First-principles data

Crystal	System	Method	Remark	Energy of the molecule beside the bond before it reacts (relative to the free gas and the empty glass) [eV]
methylated silica glass (SiCOH) with equal numbers of methyl groups and Si atoms (simulation cell Si22C22O33H66)	reaction Si-CH3 + NH3 → Si-NH2 + CH4 of one molecule with one Si-CH3 bond, one bond selected for low E_product, r = 1.84 Å, θ(Si–C–X) = 110°/112°/112°, nearest neighbors of attacked Si: 3 O and 1 C, of leaving C: 3 H and 1 Si	r²SCAN+rVV10	not checked against measurements; the glass is a bond-switching model	-0.33
hydrogenated a-SiCN containing 21 atom % H (Si46N32C26H28 supercell)	reaction Si-N + HF → Si-F + H-N of one molecule with one Si-N bond, single bond of length 1.81 Å chosen for a low saddle-point energy, nearest neighbours 2 N and 2 C for the attacked Si and 3 Si for the leaving N, angles to the bond at the latter 95° and 130°	PBE0-D3(BJ) on r²SCAN+rVV10 geometries	not checked against measurements; the glass is a bond-switching model; this glass's gap and easiest reactions may be those of defects	-0.23
hydrogenated amorphous silicon carbide (SiC:H) with 42% H (modelled as Si40C44H60)	reaction Si-CH3 + H2 → Si-H + CH4 of one molecule with one Si-CH3 bond, at one 1.86 Å bond picked as typical, with the attacked Si bonded to 4 C, and the leaving C to 3 H and 1 Si at angles of 107°, 113° and 114° to the bond	rev-vdW-DF2 on r²SCAN+rVV10 geometries	not checked against measurements; the glass is a bond-switching model	-0.02
hydrogenated amorphous silicon carbonitride (SiCN:H) with 39% H (modelled as Si36N22C28H54)	reaction Si-H + HF → Si-F + H2 of one molecule with one Si-H bond, at one 1.5 Å bond picked for a low product, with the attacked Si bonded to 1 H, 2 N and 1 C, and the leaving H to 1 Si	r²SCAN+rVV10	not checked against measurements; the glass is a bond-switching model	-0.41
borophosphosilicate glass with three B and two P to 14 Si (modelled as Si28B6P4O75)	reaction P=O + HF → P(F)-OH of one molecule with one P=O bond, at one 1.45 Å bond picked for a low transition state, with the attacked P bonded to 4 O, and the double bond's O to 1 P	rev-vdW-DF2 on r²SCAN+rVV10 geometries	not checked against measurements; the glass is a bond-switching model	-0.54
amorphous SiO2	reaction Si-O + HCl → Si-Cl + H-O of one molecule with one Si-O bond, at one 1.63 Å bond picked for a low transition state, with the attacked Si bonded to 4 O, and the leaving O to 2 Si at an angle of 122° to the bond	r²SCAN on r²SCAN+rVV10 geometries	not checked against measurements; a learned potential made the glass	-0.23
OSG network (SiCOH) of composition Si32C16O48H32 whose bridging units are 25% CH2	reaction Si-O + HBr → Si-Br + H-O of one molecule with one Si-O bond, at one Si–O–Si linkage of 130°, 1.63 Å breaking bond selected for a low-energy saddle point, target Si bonded to 3 O and 1 C, leaving O to 2 Si	r²SCAN on r²SCAN+rVV10 geometries	not checked against measurements; the glass is a bond-switching model	0.02
amorphous LaAlO3	reaction La-O + NH3 → La-NH2 + H-O of one molecule with one La-O bond, at one 2.33 Å bond picked as typical, with the attacked La bonded to 7 O, and the leaving O to 1 Al and 2 La at angles of 98° and 131° to the bond	r²SCAN on r²SCAN+rVV10 geometries	not checked against measurements; a learned potential made the glass; other bonds change too; the search is unsure in glasses with a metal	1.78